With DD-PBE0 on HSE06 geometries, we obtain for a Si–S defect pair (Si(Al)–S(N)) in AlN (charge +1, spin 1/2, about Cs symmetry, nucleus: Al with 4 N at 1.88 to 1.94 Å, 2.65 Å from the atom with the most spin, mean of 2 alike) a quadrupole coupling constant C_Q(²⁷Al) of 3.54 MHz and a net unpaired spin inside the atomic Voronoi polyhedron of 0.077 electrons.